## zinc(II) sulfide (#186), IDB* configuration of the (11-20) inversion domain boundary, after shear displacement parallel to the boundary plane, starting from the ideal structure
r2SCAN results
excess volume per unit fault area, ΔV/A: 0.091 Å

## reaction [Al(HO2)(H2O)5]²⁺ + HO2⁻ ⇌ [Al(HO2)2(H2O)4]⁺ + H2O in aqueous solution, ligand, in any protonation state: peroxide
ωB97M-V/C-PCM//B3LYP-D4 with no outer waters results
remark: the same calculation in ωB97M-V/SMD missed its lab check
decadic logarithm of the complexation constant at 25 °C: 25.9

## electron-induced dipolar dissociation of gaseous SiHFCl2 into Cl⁻ and SiHFCl⁺
B2GP-PLYP-D3(BJ)//ωB97X-D3(BJ) results
remark: not checked against measurements
thermodynamic threshold energy at 0 K: 9.29 eV

## dissociation of adsorbed H2O into adsorbed OH and H on F-precovered Ir(111) (13.6 F atoms per nm²), cell cross-section 1.03 nm^2
RPBE//rev-vdW-DF2 results
remark: not checked against measurements
reaction energy with each species adsorbed separately: 1.46 eV

## YZn5 (#191), at the r2SCAN equilibrium geometry
r2SCAN + Boltzmann transport with a constant mean free path results
remark: this method missed its lab check
295 K ordinary Hall coeff. (low field, B along a, − for electrons, + for holes): 1.94 ×10⁻¹⁰ m³/C
ordinary weak-field Hall coefficient at 295 K with the field along the c axis (negative for electron-like carriers): 2.28 ×10⁻¹⁰ m³/C
orientationally averaged weak-field ordinary Hall coefficient at 295 K: 2.05 ×10⁻¹⁰ m³/C

## gas-phase dissociative ionization e⁻ + SnMeCl3 → SnMeCl2 + Cl⁺ + 2 e⁻
PBE0-D3(BJ)//ωB97X-D3(BJ) results
remark: not checked against measurements
thermodynamic threshold energy at 0 K: 16.69 eV

## NH3 adsorbed on Pt(111), with a quarter layer of O in fcc hollows (2×2), coverage 0.94 per nm², intact
rev-vdW-DF2 results
remark: not checked against measurements
energy of adsorption, negative when adsorption is favorable: -1.25 eV

## perovskite compound LaScO3, P-1 phase, (110) film, biaxial strain of 0%
r2SCAN+rVV10 results
remark: not checked against measurements
strain energy with respect to the stress-free structure: 3.1 meV per formula unit
mean in-plane stress (positive for tension): 0.0 GPa

## the gas-phase ion-pair formation e⁻ + Zn(NCO)2 → Zn(NCO)⁺ + NCO⁻ + e⁻
ωB97M-V//ωB97X-D3(BJ) results
remark: not checked against measurements
thermodynamic threshold energy at 0 K: 9.78 eV

## Cu (Fm-3m), solute Ag on the (111) surface, unreconstructed, with the A step (close-packed, with a square microfacet), on the vicinal (557) surface with terraces 12.4 Å wide, one Ag per 7.6 Å of step, with Ag as an adatom on the terrace, in an fcc hollow
PBEsol results
height relative to the unrelaxed terrace: 2.00 Å
shortest silver-copper distance: 2.53 Å

## α-Al2O3 (R-3c), interstitial W, charge 0, atom: Al with 6 O at 1.82 to 2.04 Å, 4.7 Å from the defect
r2SCAN ΔSCF results
remark: such values missed their lab check, which had only other elements
Al 2p core-level shift relative to the perfect crystal: 0.35 eV
Al 2p BE shift due to initial-state effects, relative to the perfect lattice: 0.38 eV
final-state term of the Al 2p CLS (referenced to the defect-free bulk): -0.03 eV

## C2H5_ads → C2H4_ads + H_ads on silicon-terminated TiSi2(111) with the C54 structure
harmonic transition-state theory on RPBE//rev-vdW-DF2 results
log10 of the forward rate constant in s⁻¹ at 200 °C: -1.9
log10 of the forward rate constant in s⁻¹ at 300 °C: 0.6
log10 of the forward rate constant in s⁻¹ at 400 °C: 2.3
lg(k_rev/s⁻¹) at 300 °C, site-normalised, unit coverages: 6.0

## RuAl (Pm-3m), (501) surface, unreconstructed, vicinal to Al-ended (100), lowest-energy edge termination in PBEsol at midway chemical potentials, whose least coordinated atom is Al with 6 neighbours, with 0.5 more Al atoms per period than the crystal and its terraces would have
r2SCAN+rVV10 on rescaled PBEsol geometries results
remark: not checked against measurements
surface energy (chemical potentials midway between the pure elements' limits): 1.9 J/m²

## InGaZnO4 in the amorphous state, Ga atom (bonded to 4 O; 3.04 Å from the defect) at interstitial H (charge -1; as a hydroxyl; nearest metals Ga at 2.2 Å, Zn at 2.4 Å, Ga at 2.4 Å, In at 2.9 Å and Ga at 3.0 Å)
LAK on r2SCAN geometries results
remark: such values missed their lab check; a learned potential made the glass; metals trap two of the electrons, and in HSE06 such forms are almost never as stable as charge +1; includes a lasting rearrangement of the glass
NQCC C_Q for Ga-71: -11.0 MHz

## substitutional Cl at a top-layer Si site of the Si-terminated NbSi2(10-12) surface, Cl moves off-site on relaxation
BEEF-vdW on rescaled rev-vdW-DF2 geometries results
remark: the same calculation in rev-vdW-DF2 missed its lab check on pure metals
E_f(Cl_Si) vs. HCl(g) − 0.5 H2(g) and solid Si: -0.91 eV
energy of segregation from the corresponding site 4.1 Å deep to this site (negative if favorable): -4.01 eV

## amorphous SiOCN with 11% H (modelled as Si40O40N18C10H14), reaction Si-N + HCl → Si-Cl + H-N of one molecule with one Si-N bond, at one 1.75 Å bond picked for a low product, with the attacked Si bonded to 2 O and 2 N, and the leaving N to 3 Si at angles of 125° and 126° to the bond
r2SCAN+rVV10 results
remark: not checked against measurements; the glass is a bond-switching model
E(pre-reaction complex) − E(empty glass) − E(free molecule): -0.51 eV

## amorphous SiO2 with 4.1 OH per nm², reaction O-H* + RuO4 → O-RuO3(OH)* at a full inhibitor layer of 2,2,6,6-tetramethyl-3,5-heptanedione (enol) (bound by Hthd + OH* → C11H19O2* + H2O; 1.4 per nm²), less one molecule per cell,, 1.45 nm² cell, gas at 10 Pa
transition-state theory on HSE06-D3(BJ)//r2SCAN+rVV10 results
remark: not checked against measurements; its electronic state is in doubt; one patch of a glass that a learned potential made; the product can fall back, so it assumes a further step that takes 1 s; the slab has a lower form; with estimated vibrations
common logarithm of the net per-site reaction rate in s⁻¹ at 150 °C, competition from other reactions ignored: -21.4
common logarithm of the net per-site reaction rate in s⁻¹ at 250 °C, competition from other reactions ignored: -19.6
common logarithm of the net per-site reaction rate in s⁻¹ at 350 °C, competition from other reactions ignored: -18.4

## CH2CCCHCHCHC/Rh(211)
rev-vdW-DF2 results
remark: this method missed its lab check
E_form using CH4 gas and H2 gas as references: 5.87 eV

## gas-phase dissociation BEt → B + C2H5
B2GP-PLYP-D3(BJ)//ωB97X-D3(BJ) results
remark: not checked against measurements
energy required to break the bond at T = 0 K: 3.64 eV

## excess Cd atom in non-crystalline Al2O3, q = +2, cell-to-cell mean
r2SCAN results
remark: a learned potential made the glass
atoms-in-molecules charge of Cd at the migration TS: 1.23 e
M_tot at the migration TS: 0 μ_B
first-neighbor distance of Cd at the saddle point for migration: 2.04 Å
strain energy of the amorphous host at the migration saddle point: 4.31 eV

## RbAu4In6 (P-6m2), r2SCAN structure
HSE06 + Boltzmann transport with a constant mean free path results
remark: the same calculation in r2SCAN missed its lab check
effective carrier density derived from the magnitude of the averaged Hall coefficient at 295 K: 1.59 ×10²² cm⁻³
ratio of Hall mobility to mean free path (in nm) at 295 K: 2.25 cm² V⁻¹ s⁻¹

## splitting of a free TiF(OH)3 molecule into neutral Ti(OH)3 and F fragments
ωB97M-V//ωB97X-D3(BJ) results
remark: not checked against measurements
energy required to break the bond at T = 0 K: 5.65 eV

## a free-standing (110) film of 3 cation layers cut from α-PbO2-type (Pbcn) SnO2, indexed on a 4.7 × 5.7 × 5.2 Å cell, bare
one-shot HSE06 on r2SCAN+rVV10 orbitals and geometries results
remark: this method missed its lab check; the k-mesh can miss a band edge
IE from the bulk valence band edge (two-face mean): 8.77 eV

## lone scandium atom on a free-standing one-layer 1H-NbS2 membrane with one missing S atom in the top face
r2SCAN+rVV10 on rev-vdW-DF2 geometries results
remark: this method missed its lab check; noisy, as this method makes the sheet falsely magnetic
transition-state energy relative to the isolated atom, for passage through the sheet: -3.72 eV
energy at the through-sheet saddle point with respect to an adatom on the defect-free sheet: 2.96 eV